DFT-LDA predicts that L12 Ag3Au in Pm-3m has a density of 13.37 g/cm³, a mean distance to the nearest neighbour of 2.838 Å, a lattice constant a of 4.013 Å, a mean distance from Ag to its 12 nearest neighbours of 2.838 Å and a mean distance from Au to its 12 nearest neighbours of 2.838 Å.
GGA-PBE gives monoclinic Cs4Se5Te in Cm, #8 a density of 4.252 g/cm³, a mean distance to the nearest neighbour of 2.961 Å, a lattice constant a of 11.84 Å, a lattice constant b of 8.176 Å, a lattice constant c of 8.504 Å and a β of the conventional cell of 91.28 °.
GGA-PBE predicts that orthorhombic AlN2Sc in Pmn21, #31 has a density of 3.394 g/cm³, a mean distance to the nearest neighbour of 1.952 Å, a lattice constant a of 3.340 Å, a lattice constant b of 5.992 Å, a lattice constant c of 4.887 Å and a mean distance from Sc to its 4 nearest neighbours of 2.114 Å.
r²SCAN gives monoclinic As3B5GaSb3 in Cm, #8 a density of 5.718 g/cm³, a mean distance to the nearest neighbour of 2.168 Å, a lattice constant a of 13.73 Å, a lattice constant b of 3.617 Å, a lattice constant c of 8.692 Å and a β of the conventional cell of 106.2 °.
GGA-PBE gives tetragonal AlCo2Fe in P4/mmm, #123 a density of 7.211 g/cm³, a mean distance to the nearest neighbour of 2.467 Å, a mean distance from Fe to its 8 nearest neighbours of 2.467 Å and a mean distance from Al to its 8 nearest neighbours of 2.467 Å.
GGA-PBEsol predicts that triclinic Al3GaS2SeTe in P1, #1 has a density of 3.392 g/cm³, a mean distance to the nearest neighbour of 2.366 Å, a lattice constant a of 6.925 Å, a lattice constant b of 6.926 Å, a lattice constant c of 10.12 Å and a mean distance from Al to its 4 nearest neighbours of 2.447 Å.
GGA-PBEsol predicts that cubic IrPd3 in Pm-3m, #221 has a density of 14.81 g/cm³, a mean distance to the nearest neighbour of 2.727 Å, a lattice constant a of 3.857 Å, a mean distance from Pd to its 12 nearest neighbours of 2.727 Å and a mean distance from Ir to its 12 nearest neighbours of 2.727 Å.
GGA-PBEsol gives monoclinic Fe2Ni2S3TeTl2 in C2, #5 (remark: not the ground state) a density of 7.585 g/cm³, a mean distance to the nearest neighbour of 2.424 Å, a lattice constant a of 5.294 Å, a lattice constant b of 13.44 Å, a lattice constant c of 5.302 Å and a β of the conventional cell of 90.26 °.
GGA-PBEsol predicts that cubic Mg3Se4Zn in P-43m, #215 has a density of 3.742 g/cm³, a mean distance to the nearest neighbour of 2.502 Å, a lattice constant a of 5.863 Å, a mean distance from Zn to its 4 nearest neighbours of 2.465 Å and a mean distance from Mg to its 4 nearest neighbours of 2.564 Å.
GGA-PBE predicts that tetragonal Ba2CaO12SrTi4 in I4/mmm, #139 has a density of 5.199 g/cm³, a mean distance to the nearest neighbour of 2.148 Å, a lattice constant a of 7.957 Å, a lattice constant c of 7.929 Å, a mean distance from Sr to its 12 nearest neighbours of 2.797 Å and a mean distance from Ca to its 12 nearest neighbours of 2.785 Å.
r²SCAN gives monoclinic AlAsGaP in Cm, #8 a density of 3.897 g/cm³, a mean distance to the nearest neighbour of 2.389 Å, a lattice constant a of 6.821 Å, a lattice constant b of 11.81 Å, a lattice constant c of 6.819 Å and a β of the conventional cell of 109.5 °.
GGA-PBEsol gives monoclinic Hf4N4TiZr in Pm, #6 a density of 11.31 g/cm³, a mean distance to the nearest neighbour of 2.214 Å, a lattice constant a of 5.494 Å, a lattice constant b of 3.176 Å, a lattice constant c of 7.857 Å and a β of the conventional cell of 103.3 °.